First-principles data

Task: estimate the HSE06 on r2SCAN geometries result for an O atom (neighbours Zn at 1.87 Å (which has 4 O), Zn at 1.93 Å (5 O), Ga at 1.95 Å (5 O); 2.6 Å from the defect) at interstitial H (charge -1; as H on metal; nearest metals Ga at 1.8 Å, In at 1.9 Å, Ga at 2.7 Å, Zn at 3.0 Å and In at 3.1 Å) in glassy InGaZnO4 (remark: such values missed their lab check; a learned potential made the glass; usually not the lowest form at this charge).
Answer: quadrupole coupling C_Q of ¹⁷O 1.55 MHz and field-gradient asymmetry η 0.86

Task: estimate the r2SCAN-D4//ωB97X-D3(BJ) result for the gas-phase dissociative ionization e⁻ + Ru(OMe)2 → Ru(OMe) + OCH3⁺ (rearranged) + 2 e⁻ (remark: not checked against measurements).
Answer: thermochemical threshold energy at 0 K 10.92 eV

Q: What does ωB97X-D3(BJ) give for gaseous PHEt⁻ (singlet, anion of: ethylhydridophosphorus)?
A: The zero-point energy is 1.977 eV.

Q: What does transition-state theory on optB88-vdW//r2SCAN+rVV10 (no better than guessing on published processes) give for the initial uptake of bis(ethylcyclopentadienyl)ruthenium after the inhibitor butylamine (100 Pa; a layer with a one-molecule gap in each cell wherever it stays) on bare Ru(0001) vs. methylated a-SiO2 as a SiOCH model (2.8 nm⁻² Si-CH3, 1.4 nm⁻² OH) (P_prec = 10 Pa) (remark: r2SCAN+rVV10 missed its lab check on sticking probabilities; first steps on ideal surfaces, not a film's selectivity; one patch of a glass that a learned potential made; the limits are for a further step that takes 1 s or no time; the slab may have a lower form; this approach missed its lab check on selectivity; uptake on Ru(0001) may be too high; uptake on SiOCH may be too high)?
A: The lower limit of log10 of the uptake rate on Ru(0001) over that on SiOCH (150 °C) is 14.4 and the upper limit of log10 of the uptake rate on Ru(0001) over that on SiOCH (150 °C) is 18.1.

Q: What does HSE06 on r2SCAN geometries give for ZnO (P63mc) at a doping level of 2.6×10²¹ cm⁻³ (6.25% substitution of Zn by Sb) (periodic array of neutral dopants, at the undoped r2SCAN lattice, site symmetry 1, no spin-orbit coupling) (remark: not checked against measurements; another form is close in energy, and other methods may prefer it; its carriers are neither clearly free nor bound)?
A: The mean energy of the Sb p level in the conduction band (above the valence band edge) is 5.28 eV, the bottom of the Sb p level in the conduction band (above the valence band edge) is 5.07 eV, the top of the Sb p level in the conduction band (above the valence band edge) is 5.69 eV, the filling of the Sb p level in the conduction band is 0.0 % and the share on Sb of the Sb p level in the conduction band is 37 %.

Task: estimate the DD-PBE0 on HSE06 geometries result for a complex of a Mg-for-Si substitution and H in an interstitial position in beta-trisilicon tetranitride (charge 0, spin 1/2, about Cs symmetry, nucleus: Mg with 4 N at 1.92 to 2.07 Å and 1 H at 2.12 Å, part of the defect, 1.94 Å from the atom with the most spin).
Answer: quadrupole coupling eQVzz/h of ²⁵Mg 16.3 MHz and net spin on the atom (in its Voronoi cell) -0.001 electrons

Q: What does HSE06 give for a complex of a Sn-for-Ga substitution and a missing Ga atom in gallium mononitride (net magnetization 2 μB (q = 0), 1 μB (q = -1)) (remark: such values missed their lab check)?
A: The emission width at 0 K (hole capture at charge -1) is 0.38 eV.

Task: estimate the PBEsol on HSE06 geometries result for the model's 15 N atoms bonded to two Al and two Ga in the Al0.25Ga0.75N in a stack of Al0.25Ga0.75N/Si3N4 heterostructure formed on the polar surfaces of Al0.25Ga0.75N (remark: atoms' shifts narrowly missed their lab check; one small model of the interface).
Answer: mean initial-state N 1s binding-energy shift (relative to the mean line inside the Al0.25Ga0.75N) -0.25 eV, lowest initial-state N 1s binding-energy shift (relative to the mean line inside the Al0.25Ga0.75N) -0.35 eV and highest initial-state N 1s binding-energy shift (relative to the mean line inside the Al0.25Ga0.75N) -0.07 eV